Computed values

compound	space group	system	observed	functional	remark	result
CsPdO6Br	No. 149	-	-	DFT-PBEsol	-	G_VRH 25.11 GPa; Hill-averaged Young's modulus 65.70 GPa; C11 153.1 GPa; C12 69.16 GPa; C13 19.07 GPa
InB2P2Sb	No. 156	-	-	PET-OMat-S (machine-learned potential)	-	bulk modulus B 85 GPa
zinc-blende CdSe	F-43m	+2% uniaxial strain along [110], other dimensions held	unstrained CdSe (sphalerite, F-43m): band gap = 1.7 eV (300 K, direct)	DFT-HSE06	-	calculated band-gap energy 1.42 eV
NiAs-type scandium monotelluride	No. 194	+3% strain along the [11-20] axis, no transverse cell relaxation	-	DFT (LDA)	doubtful	average Fermi velocity 3.008 10⁵ m/s